Compound; Space group; Functional; Lowest ω_opt(Γ) (< 0 if imaginary) [1/cm]
MgZnCl4; C2/m; PBE+D3(BJ); 92.79
SrLaBi; I4/mmm, tetragonal; PET-OMat-S (machine-learned potential); 49.88
Ta4WTiC6; C2/m, monoclinic; SevenNet-0 (machine-learned potential); 63.68
YSc2N3; I4/mmm, tetragonal; PET-OMAD-S (machine-learned potential); 166.8
CoCu2; I4/mmm, tetragonal; PET-OMat-S (machine-learned potential); 146.3
In2GaSe3; Cm; PET-OMat-S+D3(BJ) (machine-learned potential); 38.05
Ta2NbSi6; C222, orthorhombic; MACE-MPA-0 (machine-learned potential); 123.8
Hf2Ti7; Amm2, orthorhombic; PET-OMat-S (machine-learned potential); 59.10